First-principles data

r2SCAN+rVV10 run on pristine molybdenum (110) substrate, surface Mo atom (bonded to H and 10 Mo, and to Si of the adsorbate; 0.1 Å above the adsorbate-free surface's top heavy atom; one of 3 alike) beside reacted SiH3(NiPr2) (split into C6H16NSi (on Mo) and H (on Mo)), coverage 0.89 per nm² (remark: other products may be lower) finished: r(Mo-H) = 1.84 Å, minimum Mo–Mo bond length = 2.68 Å, largest bonded Mo–Mo distance = 3.21 Å, Mo(surface)-Si(adsorbate) bond distance = 2.52 Å